OFR2 predicts that Hg2Zn3SeS3Te (Pm, monoclinic) (remark: doubtful: it includes the strain energy of another functional's geometry) has an energy of mixing from Hg2Zn3Se4Te and Hg2Zn3S4Te in the R3m structure of -1.819 meV/atom.